DFT results

Crystal, System, Method, Remark, Result
vacuum-separated HfO2 (011) slab containing 8 cation planes and constructed from the non-centrosymmetric orthorhombic structure (space group Pca2_1), "polar axis along c, clean surfaces, labeled by the as-cut polarization", r²SCAN+rVV10, "not checked against measurements; the film left that phase as it relaxed, and what it became depends on the search", ECoN in cation layer 1 (numbered from the positive face of the polarization) 5.6; ECoN in cation layer 2 (numbered from the positive face of the polarization) 6.5; ECoN in cation layer 3 (numbered from the positive face of the polarization) 6.3; ECoN in cation layer 4 (numbered from the positive face of the polarization) 6.4; ECoN in cation layer 5 (numbered from the positive face of the polarization) 6.4; ECoN in cation layer 6 (numbered from the positive face of the polarization) 6.3
free-standing (001) slab of monoclinic (P21/c) ZrO2 with 6 cation layers, "double-sided H2O adsorption, 3 per side per 27 Å² cell", r²SCAN+rVV10, not checked against measurements; some molecules are loosely bound and turn easily; sensitive to the arrangement of H, "effective coordination number (ECN) in cation layer 1, counting from the face with higher E_vac 6.6; effective coordination number (ECN) in cation layer 2, counting from the face with higher E_vac 6.7; effective coordination number (ECN) in cation layer 3, counting from the face with higher E_vac 6.7; effective coordination number (ECN) in cation layer 4, counting from the face with higher E_vac 6.8; effective coordination number (ECN) in cation layer 5, counting from the face with higher E_vac 6.7; effective coordination number (ECN) in cation layer 6, counting from the face with higher E_vac 7.1"
free-standing (001) slab of monoclinic (P21/c) Hf0.5Zr0.5O2 with 6 cation layers, "3 H2O adsorbed on each side of the slab per 27 Å² cell, alternating Hf and Zr cation planes", r²SCAN+rVV10, not checked against measurements; some molecules are loosely bound and turn easily; sensitive to the arrangement of H, "effective coordination number (ECN) in cation layer 1, counting from the face with higher E_vac 7.1; effective coordination number (ECN) in cation layer 2, counting from the face with higher E_vac 6.7; effective coordination number (ECN) in cation layer 3, counting from the face with higher E_vac 6.8; effective coordination number (ECN) in cation layer 4, counting from the face with higher E_vac 6.8; effective coordination number (ECN) in cation layer 5, counting from the face with higher E_vac 6.7; effective coordination number (ECN) in cation layer 6, counting from the face with higher E_vac 6.4"